{"formula": "ZnSnO₃ with an amorphous structure", "case": "one H2O molecule", "xc": "transition-state theory on PBE0-D3(BJ) on r2SCAN+rVV10 geometries", "remark": "not checked against measurements; a learned potential made the glass; for the intact gas, which may also react with the glass; may be too low, as a cell with no path isn't counted; uncertain by an order of magnitude or more; a real film may be far more permeable", "log10 permeation coefficient in mol/(m·s·Pa), 200 °C, low-pressure limit, single-cell median": -44.5, "log10 permeation coefficient in mol/(m·s·Pa), 400 °C, low-pressure limit, single-cell median": -36.2}
{"formula": "porous organosilicate glass (SiCOH) with two methyl groups to three Si (modelled as Si27C18O45H54)", "case": "one NO molecule", "xc": "transition-state theory on r2SCAN+rVV10", "remark": "not checked against measurements; the glass is a bond-switching model; the search can miss sites where the gas takes an electron or reacts; uncertain by an order of magnitude or more; a real film may be far more permeable; in some cells the top is approximate, as no saddle converged, or a lower path may be missing", "log10 permeability in mol/(m s Pa) at 25 °C (dilute-gas limit, median of 5 cells)": -11.5, "log10 permeability in mol/(m s Pa) at 200 °C (dilute-gas limit, median of 5 cells)": -12.0, "log10 permeability in mol/(m s Pa) at 400 °C (dilute-gas limit, median of 5 cells)": -12.2}
{"formula": "BSG oxide with a 4:15 B-to-Si atomic ratio (simulation cell Si₃₀B₈O₇₂)", "case": "one triplet O2 molecule", "xc": "transition-state theory on r2SCAN+rVV10", "remark": "not checked against measurements; the glass is a bond-switching model; the search can miss sites where the gas takes an electron or reacts; uncertain by an order of magnitude or more; a real film may be far more permeable", "log10 permeability in mol/(m s Pa) at 25 °C (dilute-gas limit, median of 5 cells)": -24.1, "log10 permeability in mol/(m s Pa) at 200 °C (dilute-gas limit, median of 5 cells)": -20.7, "log10 permeability in mol/(m s Pa) at 400 °C (dilute-gas limit, median of 5 cells)": -19.0, "log10 permeability in mol/(m s Pa) at 900 °C (dilute-gas limit, median of 5 cells)": -17.1}
{"formula": "Y₂O₃ with an amorphous structure", "case": "one N2 molecule", "xc": "transition-state theory on PBE0-D3(BJ) on r2SCAN+rVV10 geometries", "remark": "not checked against measurements; a learned potential made the glass; uncertain by an order of magnitude or more; a real film may be far more permeable; in some cells the gas is partly an ion, which semilocal DFT favours, or a lower path may be missing, or one of the path's saddles is unconfirmed, so the barrier may be too low", "log10 permeability in mol/(m s Pa) at 25 °C (dilute-gas limit, median of 5 cells)": -75.4, "log10 permeability in mol/(m s Pa) at 200 °C (dilute-gas limit, median of 5 cells)": -53.3, "log10 permeability in mol/(m s Pa) at 400 °C (dilute-gas limit, median of 5 cells)": -42.0}
{"formula": "amorphous MgSiO3", "case": "one triplet O2 molecule, at one cell's bottleneck, in a ring of 2 Mg, 4 Si and 6 O atoms, centred 1.97 Å from the nearest atom of the undisturbed glass, closest contact O to O 2.25 Å", "xc": "transition-state theory on r2SCAN+rVV10", "remark": "not checked against measurements; a learned potential made the glass; bonds of the glass change; the search can miss sites where the gas takes an electron or reacts; a lower path may be missing; uncertain by an order of magnitude or more; a real film may be far more permeable", "log10 of that cell's dilute-gas permeability in mol/(m s Pa) at 25 °C": -60.7, "log10 of that cell's dilute-gas permeability in mol/(m s Pa) at 200 °C": -44.1, "log10 of that cell's dilute-gas permeability in mol/(m s Pa) at 400 °C": -35.5, "log10 of that cell's dilute-gas permeability in mol/(m s Pa) at 900 °C": -26.8}
{"formula": "Al₃O₃N with an amorphous structure", "case": "one Ne atom, at one cell's bottleneck, in a ring of 5 Al, 1 N and 4 O atoms, centred 1.8 Å from the nearest atom of the undisturbed glass, closest contact Ne to O 2.22 Å", "xc": "transition-state theory on r2SCAN+rVV10", "remark": "not checked against measurements; a learned potential made the glass; bonds of the glass change; uncertain by an order of magnitude or more; a real film may be far more permeable", "log10 of that cell's dilute-gas permeability in mol/(m s Pa) at 25 °C": -50.9, "log10 of that cell's dilute-gas permeability in mol/(m s Pa) at 200 °C": -37.3, "log10 of that cell's dilute-gas permeability in mol/(m s Pa) at 400 °C": -30.4}
{"formula": "amorphous Nb2O5", "case": "one Kr atom", "xc": "transition-state theory on r2SCAN on r2SCAN+rVV10 geometries", "remark": "not checked against measurements; a learned potential made the glass; uncertain by an order of magnitude or more; a real film may be far more permeable; in some cells one of the path's saddles is unconfirmed, so the barrier may be too low, or the gas only turns or shifts at the saddle", "log10 permeability in mol/(m s Pa) at 25 °C (dilute-gas limit, median of 5 cells)": -67.7, "log10 permeability in mol/(m s Pa) at 200 °C (dilute-gas limit, median of 5 cells)": -48.0, "log10 permeability in mol/(m s Pa) at 400 °C (dilute-gas limit, median of 5 cells)": -38.0}
{"formula": "GeSe₂ with an amorphous structure", "case": "one CO molecule, at one cell's bottleneck, centred 2.15 Å from the nearest atom of the undisturbed glass, closest contact C to Se 3.03 Å", "xc": "transition-state theory on r2SCAN+rVV10", "remark": "not checked against measurements; a learned potential made the glass; uncertain by an order of magnitude or more; a real film may be far more permeable", "log10 of that cell's dilute-gas permeability in mol/(m s Pa) at 25 °C": -22.5, "log10 of that cell's dilute-gas permeability in mol/(m s Pa) at 200 °C": -19.6, "log10 of that cell's dilute-gas permeability in mol/(m s Pa) at 400 °C": -18.1}